| crystal | case | functional | remark | thermodynamic threshold energy at 0 K [eV] |
|---|---|---|---|---|
| gas-phase dissociative ionization e⁻ + HfCl(NMe2)3 → HfCl(NMe2)2 + NMe2⁺ (rearranged) + 2 e⁻ | - | PBE0-D3(BJ)//ωB97X-D3(BJ) | not checked against measurements | 9.93 |
| gas-phase dissociative electron attachment e⁻ + Zr(NHtBu)(OMe)3 → Zr(OMe)3⁻ + NHtBu | - | ωB97M-V//ωB97X-D3(BJ) | not checked against measurements | 3.76 |
| the gas-phase dissociative electron attachment e⁻ + AlCl3(py) → AlCl2(py) + Cl⁻ | py: pyridine | CCSD(T)//ωB97X-D3(BJ) | not checked against measurements | 1.84 |
| gas-phase dissociative electron attachment e⁻ + Sn(dmae)2 → Sn(dmae) + dmae⁻ | dmae: 2-dimethylaminoethoxo | B2GP-PLYP-D3(BJ)//ωB97X-D3(BJ) | not checked against measurements | 2.36 |